## rhombohedral cesium yttrium zirconium selenide (Cs3Y3ZrSe8) (R-3m, #166)
HSE06 results
calculated minimum direct energy gap: 2.17 eV
calculated band gap with SOC: 2.01 eV
calculated spin-orbit-corrected direct band-gap energy: 2.01 eV

## tetragonal lithium magnesium hafnium oxide (Li2MgHfO4) (I-4m2, #119)
HSE06 results
calculated minimum direct energy gap: 5.46 eV
calculated band gap with SOC: 5.25 eV
calculated spin-orbit-corrected direct band-gap energy: 5.43 eV

## monoclinic strontium gallium iridium oxide (Sr2GaIrO6) (P21/c, #14)
HSE06 results
calculated minimum direct energy gap: 1.49 eV

## triclinic potassium barium chromium chloride (KBa2CrCl8) (P-1, #2)
HSE06 results
calculated minimum direct energy gap: 3.59 eV